Calculated properties

We ran HSE on Ga3AlP4 (space group P-43m) and found that its calculated smallest valence-to-conduction band separation at the same k-point is 2.33 eV, its calculated electronic band gap Eg with SOC included is 2.27 eV, its density is 3.66 g/cm3 and its signed distance to the hull of all other phases (positive above) is 4 meV/atom.

We ran HSE on α-Zn2V2O7 (space group C2/c) and found that its calculated smallest valence-to-conduction band separation at the same k-point is 4.36 eV, its density is 3.87 g/cm3 and its signed distance to the hull of all other phases (positive above) is -44 meV/atom.